Calculated properties

Formula, Space group, System, Functional, Remark, Result
Co1 Se1, P63/mmc, using the TiSe cell parameters, revPBE, -, mean density of states in a window of roughly ±0.2 eV centred on E_F 2.014 states/eV per atom; average band velocity magnitude at E_F 1.501 10⁵ m/s; spin polarization ratio near the Fermi energy -42.97 %; maximum local spin moment 1.449 μ_B
Hg1 S2 Sn1, P4/mmm, -, PW91, without LO-TO splitting, top zone-centre optical mode 195 1/cm
Ir1 Si2 V1 Zr1, I-4m2, -, SevenNet-0 (machine-learned potential), -, single-crystal elastic constant C44 31.84 GPa; ν_H 0.422
Al1 As3 In2, I-4m2, ε_biax = -3.6% in the (110) plane, DFT-r2SCAN, -, volume 25.5 Å³ per atom